Computed values

When trigonal Sr₃Al₂SnO₉ (P-3m1) is calculated with HSE, the bulk modulus is 164 GPa.
When tetragonal MgZrSb (I4/mmm) is calculated with PET-OMat-S (machine-learned potential), the bulk modulus is 70 GPa.